Computed values

When Zn<sub>2</sub>NiY<sub>8</sub> [C2/m] is calculated with r²SCAN, the K<sub>0</sub> is 52 GPa.

When Pt<sub>3</sub>Tm [Pm-3m] is calculated with r²SCAN, the K<sub>0</sub> is 199 GPa.

When Ag<sub>2</sub>IrMg<sub>4</sub> [R-3m] is calculated with r²SCAN, the K<sub>0</sub> is 71 GPa.

We ran r2SCAN+rVV10 on Ce<sub>2</sub>SrK<sub>3</sub>S<sub>6</sub> [C2/m] and found that its K<sub>0</sub> is 42 GPa.

When Mg<sub>4</sub>SiS<sub>6</sub> [Cc] is calculated with r²SCAN, the K<sub>0</sub> is 41 GPa.

We ran r²SCAN on In<sub>5</sub>Co<sub>2</sub>Sr [Immm] and found that its K<sub>0</sub> is 57 GPa.

When CaMo<sub>3</sub>O<sub>13</sub>P<sub>3</sub> [P2<sub>1</sub>/m] is calculated with r2SCAN+U, the K<sub>0</sub> is 81 GPa.

When SnMg<sub>2</sub>F<sub>6</sub> [P-31m] is calculated with r²SCAN, the K<sub>0</sub> is 75 GPa.

We ran r²SCAN on zinc chloroborate [R3c] and found that its K<sub>0</sub> is 151 GPa.

When Zn<sub>7</sub>Mg<sub>2</sub>La<sub>3</sub> [R-3m] is calculated with r²SCAN, the K<sub>0</sub> is 59 GPa.

When MoTaSe<sub>2</sub>S<sub>2</sub> [P-6m2] is calculated with r2SCAN+rVV10, the K<sub>0</sub> is 53 GPa.

We ran r²SCAN on Zr<sub>2</sub>FeLaN<sub>4</sub> [Cmcm] and found that its K<sub>0</sub> is 197 GPa.